Within vdW-DF-cx, Sb2OSe2 in C2 is found to have a density of 6.10 g/cm³ and a states at Fermi level of 0.00 per eV per atom.

CuSiP$_{2}$ in I$\bar{4}$2d was studied in r²SCAN with the coupling to phonons, where its Sommerfeld coefficient γ in r2SCAN equals 10.31 mJ/(mol K²).

cesium vanadium nitride (CsVN$_{2}$) in Fd$\bar{3}$m was studied in r2SCAN meta-GGA, where its density-of-states mass of the electrons equals 0.71 mₑ, its electron mass in the lightest direction equals 0.38 mₑ, its electron mass in the heaviest direction equals 0.38 mₑ, its electrons' distance to the next band at their edge equals 0.00 eV, its density-of-states mass of the holes equals 2.94 mₑ and its hole mass in the lightest direction equals 0.32 mₑ.

Within r2SCAN meta-GGA, the Li-Nb-Pt-Zn compound LiNbPtZn in F$\bar{4}$3m (remark: without LO-TO splitting) is found to have a top optical phonon of 409 cm⁻¹.